Ge<sub>5</sub>Si<sub>2</sub>C (#156), uniaxial [11-20] strain of -3% by PBE → calculated band gap 0.0 eV
Ba<sub>2</sub>CoCuO<sub>6</sub> (#164), uniaxial strain ∥ [0001]: -4.5%, transverse dimensions constant by CHGNet 0.3.0 (machine-learned potential) → energy relative to the unstrained cell 11.07 meV/atom, uniaxial stress, positive in tension -6.194 GPa
RbPbI<sub>2</sub>Br (#47) by PBE+D3(BJ) → calculated smallest direct gap 2.249 eV
Cd<sub>2</sub>HgSeTe<sub>2</sub> (#156), under biaxial strain of +1.5% in the (0001) plane by r²SCAN → volume 34 Å³ per atom